Task: estimate the r2SCAN+D3(BJ) result for a 2D slab of rhombohedral In2TeSe [R3m] (N = 3 layers) (remark: doubtful).
Answer: electron affinity 4.12 eV

Task: estimate the PBEsol+D3(BJ) result for a 2D slab of Bi6Sb2Se7S5 (remark: doubtful).
Answer: electron affinity 5.34 eV